Calculated properties

a perfect crystal of WC-type TaN, pulled normal to (0001) at 0 K with the lateral lattice held and no shear, in its smallest cell, which allows no slip by RPBE (remark: not checked against measurements) => ideal tensile strength (ITS, max. normal stress) 100.7 GPa
gallium antimonide [F-43m], relaxed [111] tensile loading at a fixed hydrostatic pressure of −2 GPa, stress and strain measured from equilibrium at that pressure by RPBE (remark: not checked against measurements) => ideal tensile strength σ_ideal at the first Cauchy stress maximum 4.88 GPa, engineering strain corresponding to the ideal tensile strength 11.9 %
molybdenum [Im-3m], ordered alloy with Sn substituting for 1 of 16 Mo atoms, neutral Mo15Sn supercell, space group Pm-3m, uniaxial tension along [100], transverse stresses relaxed by RPBE (remark: not checked against measurements; earlier instabilities weren't tested) => ideal tensile strength σ_ideal at the first Cauchy stress maximum 20.6 GPa, engineering strain corresponding to the ideal tensile strength 12.5 %, ideal tensile strength change (σ_alloy − σ_host)/σ_host -24.9 %
gallium arsenide [F-43m], ordered alloy with Bi substituting for 1 of 8 As atoms, neutral Ga8As7Bi supercell, space group F-43m, uniaxial tension along [111], all other stress components relaxed by DFT (PBEsol) (remark: not checked against measurements; earlier instabilities weren't tested) => ideal tensile strength σ_ideal at the first Cauchy stress maximum 11.2 GPa, engineering strain corresponding to the ideal tensile strength 15 %, ideal tensile strength change (σ_alloy − σ_host)/σ_host -13.1 %
AlAs [F-43m], under a constant hydrostatic pressure of 8 GPa, in tension along [111], other stresses relaxed, stress and strain counted from the hydrostatic state by DFT (PBEsol) (remark: not checked against measurements) => ideal tensile strength σ_ideal at the first Cauchy stress maximum 23.8 GPa, engineering strain corresponding to the ideal tensile strength 25 %